Calculated properties

* a-SiO$_2$ with 4.1 surface OH sites per nm², band of the rock of CH3 bonded to C (mixed with the C-C stretch of CH3 bonded to C; 2 modes per cell) at the reacting site before the step O-H* + O-Ru(EtCp)* → (O)2Ru* + EtCpH (earlier: Ru(EtCp)(dmpd) binds at O-H and loses dmpd as Hdmpd; dmpd = 2,4-dimethylpentadienyl), 1.5 nm² cell: r2SCAN+rVV10 (remark: one small patch, and a learned potential made the glass) contribution of the assigned motion to the band 34 %